When Pb$_{9}$TiO$_{11}$ [P4, #75] is calculated with HSE06+D3, the computed E$_{g}$ is 2.31 eV.